Task: estimate the DFT-HSE06 result for the neutral Heᵢ defect in Pb₂Bi₂S₃Po₂ (space group #164) (supercell of 36 atoms).
Answer: calculated max. energy gap near EF 0.761 eV and calculated ε(lowest unoccupied) − ε(highest occupied) 0.761 eV